| Formula | Space group | Case | Theory | Remark | Mean electron mass [electron masses] | expt. |
|---|---|---|---|---|---|---|
| CuS2O7 | P-1 | on the lattice of CdS2O7 | PBEsol | doubtful: the gap is so narrow that the bands may be inverted | 3.57 | - |
| In4Al2P3As3 | P3m1 | - | optB88-vdW | - | 0.05 | - |
| monoclinic C₈H₂₀AuF₆N₄P | No. 12 | external pressure of 3 GPa | HSE06+D3 | doubtful | 1.54 | - |
| triclinic C₃H₆Cl₆Si₃ | No. 2 | external pressure of 2 GPa | HSE06+D3(BJ) | doubtful | 1.83 | - |
| orthorhombic ordered Sn₀.₅Ge₀.₅O₂ | No. 65 | under biaxial strain of +2.4% in the (100) plane | r2SCAN | - | 0.20 | - |
| wolframite-type scandium orthotantalate | No. 13 | +2.4% strain applied along the [010] axis | r2SCAN | - | 1.84 | - |
| BP | P63/mmc | +1.5% biaxial strain in the (0001) plane | GFN1-xTB (tight binding) | doubtful | 0.28 | unstrained BP (zincblende, F-43m): electron mass = 0.67 m_e (300 K) |
| tetragonal BiGa₂Ir₄Nb₄Sb | No. 82 | shear strain of +6.75% between the [110] and [001] directions | HSE06 | doubtful | 0.29 | - |
| monoclinic W₃CrO₁₂ (tungsten chromium oxide) | No. 8 | external pressure of 15 GPa | PBEsol | doubtful | 0.94 | - |
| monoclinic AgCNO | No. 8 | - | r2SCAN+rVV10 | - | 0.93 | - |
| C8H6S2 | P21/c | - | SCC-DFTB+LJ (tight binding) | doubtful | 7.61 | - |
| In2Al4As3P3 | P3m1 | +1.5% biaxial strain in the (0001) plane | r2SCAN | - | 0.37 | - |
| triclinic C₂₀H₂₀S₂ | No. 2 | - | SCC-DFTB+LJ (tight binding) | doubtful | 7.48 | - |
| monoclinic AlHO₅Te | No. 15 | - | mBJ | - | 0.67 | - |
| rhombohedral dibismuth triselenide (Bi₂Se₃) | No. 148 | - | r2SCAN | doubtful | 0.35 | Bi2Se3 (trigonal, R-3m): electron mass = 0.15 m_e (density-of-states) |
| Mg2SnSiAs4 | I-4 | +2% biaxial strain in the (100) plane, other dimensions held | GLLB-SC | - | 0.12 | - |